Formula, Space group, Theory, Result
epidote (Ca₂FeAl₂Si₃O₁₃H), -, r2SCAN+U, nearest-neighbour bond length d(H–O) 0.97 angstrom; nearest-neighbour bond length d(Si–O) 1.57 angstrom; nearest-neighbour bond length d(Al–O) 1.84 angstrom; nearest-neighbour bond length d(Fe–O) 1.90 angstrom; nearest-neighbour bond length d(Ca–O) 2.23 angstrom
C₂₂H₃₀CdCl₂N₁₀O₆S₂, "P1̄, triclinic", r2SCAN+rVV10, nearest-neighbour bond length d(C–S) 1.70 angstrom; nearest-neighbour bond length d(H–Cl) 2.22 angstrom; nearest-neighbour bond length d(Cd–O) 2.34 angstrom
Rh₂LaP, "Cmcm, orthorhombic", r2SCAN, nearest-neighbour bond length d(Rh–P) 2.31 angstrom; nearest-neighbour bond length d(La–Rh) 2.96 angstrom
GaSn2Ge, I-42d, r2SCAN, nearest-neighbour bond length d(Ga–Sn) 2.66 angstrom; nearest-neighbour bond length d(Sn–Ge) 2.66 angstrom
AuRhBa₃, "P2₁/m, monoclinic", r2SCAN, distance between nearest rhodium atoms 2.53 angstrom; nearest-neighbour bond length d(Ba–Rh) 2.98 angstrom; nearest-neighbour bond length d(Ba–Au) 3.41 angstrom
La₅Se₅S, "C2/m, monoclinic", r2SCAN+rVV10, nearest-neighbour bond length d(La–S) 2.93 angstrom; nearest-neighbour bond length d(La–Se) 2.94 angstrom
C₁₈H₈N₅S₂, "P2₁/m, monoclinic", r2SCAN+rVV10, nearest-neighbour bond length d(C–H) 1.08 angstrom; nearest-neighbour bond length d(C–N) 1.16 angstrom; distance between nearest carbon atoms 1.36 angstrom; nearest-neighbour bond length d(N–S) 1.61 angstrom
ErSi, "Pnma, orthorhombic", r2SCAN, distance between nearest silicon atoms 2.47 angstrom; nearest-neighbour bond length d(Er–Si) 2.91 angstrom